Ge(100)-(2×1), with one OH and one H on each dimer, and every OH on the same side of the row, Cl atom (no bond to the surface; accepting 2 H bonds from O) of reacted SiMe3Cl (split into C3H9Si (on O) and Cl (with no bond to the surface)), coverage 0.78 per nm²; HSE06 ΔSCF on r2SCAN+rVV10 geometries (remark: its lab check passed, but had no case like this; other products may be lower); Cl 2p3/2 BE (vs. E$_{vac}$ of the adsorbate-free surface, one-point calibration to experiment): 202.25 eV
gaseous GaF(OH), name: fluoro(hydroxo)gallium; ωB97X-D3(BJ); vibrational zero-point energy: 0.405 eV
interstitial Mo in amorphous Nb$_2$O$_5$, charge state q = +5, lowest-energy site per supercell, averaged over supercells; r²SCAN (remark: a learned potential made the glass); q$_{Bader}$(Mo): 2.58 e; total spin magnetic moment: 1 μ_B
β-Ga$_2$O$_3$, As$_{Ga}$, minimum-energy configuration at every charge state; HSE (remark: not checked against measurements); variation in defect formation energy with Fermi level at the top of the valence band, charge state +2, isotropic volume change of -1.5%: 23 meV; variation in defect formation energy with Fermi level at the top of the valence band, charge state +2, isotropic volume change of +1.5%: -28 meV; change in defect formation energy at -2% biaxial strain in the (001) plane for charge state +2, with the Fermi level at the VBM: 36 meV; change in defect formation energy at +2% biaxial strain in the (001) plane for charge state +2, with the Fermi level at the VBM: 124 meV; change in defect formation energy at -1% strain under uniaxial stress along [100], charge state +2, Fermi level at the VBM: 13 meV; change in defect formation energy at +1% strain under uniaxial stress along [100], charge state +2, Fermi level at the VBM: -16 meV
amorphous SiO$_2$ surface with an OH density of 4.1 nm⁻², reaction O-H* + AlMe2(OiPr) → O-AlMe2* + iPrOH (AlMe2(OiPr) = isopropoxodimethylaluminium) at a full inhibitor layer of acetic acid (bound by AcOH + OH* → C2H3O2* + H2O; 3.4 per nm²), less one molecule per cell,, 1.45 nm² periodic slab model; r2SCAN+rVV10 (remark: one patch of a glass that a learned potential made; the slab has a lower form); d$_{short}$(H-O) of the reacting pairs at the TS: 1.08 angstrom; reacting H-O distance at the transition state (longer of two): 1.42 angstrom; d$_{short}$(Al-O) of the reacting pairs at the TS: 1.80 angstrom; reacting Al-O distance at the transition state (longer of two): 1.96 angstrom
Si-I, Au$_{Si}$–F$_{i}$ center, charge -1, C1 but nearly Cs symmetry, atom: the defect's F, with 1 Si as neighbours; r²SCAN; Einstein frequency along the stiffest axis (all other atoms fixed): 640 1/cm; Einstein wavenumber along the intermediate principal axis (all other atoms fixed): 191 1/cm; Einstein-oscillator wavenumber ν̃_E for one atom vibrating along its axis of smallest force constant in an otherwise rigid lattice: 129 1/cm
gas-phase dissociative electron attachment e⁻ + Hdmap → (CH3)2NCH2C(CH3)OH + H⁻, parent molecule: 1-dimethylamino-2-propanol; PBE0-D3(BJ)//ωB97X-D3(BJ) (remark: not checked against measurements); thermochemical threshold E$_{th}$(0 K): 3.09 eV
aqueous cleavage of the Si-O bond of Si(OH)3-OAl(OH)3⁻ (a cluster model of a silicate of Al) by acid hydrolysis with H3O⁺, plus 3 explicit H2O, etchant conc. 1 M, proceeding associatively; PBE0-D3(BJ)/SMD//B3LYP-D4 (remark: this method missed its lab check; the change with temperature is unreliable; the metal has fewer neighbors than in many solids, so may react far more easily than its film; the metal may hold too few waters; forms with a further bridge, which can be much lower, were left out); log₁₀(k$_{TST}$/s⁻¹) per bond (80 °C, [etchant] = 1 M): -0.1; log₁₀(k$_{TST}$/s⁻¹) per bond (160 °C, [etchant] = 1 M): 2.1